At the DFT-r2SCAN level, NbK2F6 in No. 136 shows an energy above the convex hull of 36 meV/atom, an E_coh per atom of 4.73 eV/atom and a density of 2.76 g/cm3.